Ga6AlAs6Sb [R3m], (11-20)-plane biaxial strain: -3%; PBEsol; total energy per atom referenced to zero strain: 19.40 meV per atom; direction-averaged in-plane stress σip (positive for tension): -4.416 GPa
Fe4CoIn2 [R-3m], +0.75% uniaxial strain parallel to [0001]; PET-OMat-S (machine-learned potential); total energy per atom referenced to zero strain: 0.431 meV per atom; uniaxial stress (tension positive): 1.286 GPa